First-principles data

Formula & System & Functional & Remark & Distance from the attacked Ta to the leaving O [Å] & Distance from the attacked Ta to the molecule's F [Å] & Distance from the molecule's F to the transferred H [Å] & Distance from the leaving O to the transferred H [Å] \\
\hline
Ta$_2$O$_5$ in non-crystalline form & reaction Ta-O + HF → Ta-F + H-O of one molecule with one Ta-O bond, at one 1.9 Å bond picked as typical, with the attacked Ta bonded to 6 O, and the leaving O to 3 Ta at angles of 125° and 140° to the bond, in the product & r²SCAN+rVV10 & a learned potential made the glass; the molecule splits at another bond first; the attacked bond doesn't fully break & 2.40 & 1.99 & 1.67 & 0.98 \\